formula	symmetry	functional	estimated Stokes shift of the Ce³⁺ emission [eV]	est. emission FWHM per band (Ce³⁺ doublet, 300 K) [meV]
Ba5(BO3)3Br	Pnma	an estimate of Ce³⁺'s light (r2SCAN+U ΔSCF and a learned potential's force constants)	0.17	164